First-principles data

HSE run on substitutional defect Ge_Se in an unsupported InSe sheet one monolayer thick (remark: not checked against measurements) finished: formation energy when neutral (from diamond-structure Ge and solid Se) = 2.92 eV